We ran r²SCAN on a (11-20)-oriented Pd3Ni4 surface in #160 (6.6-Å-thick slab) and found that its average nearest-neighbor distance is 2.454 Å, its height difference between the highest and lowest nuclei in the film is 5.504 Å and its separation of the closest pair of atoms is 2.314 Å.